Simulation summary

compound, symmetry, case, method, mean absolute spin magnetic moment within Mn atomic spheres [Bohr magnetons]
MnPt₀.₇₅Rh₀.₂₅, P4/mmm, chemically disordered alloy, r2SCAN, 3.98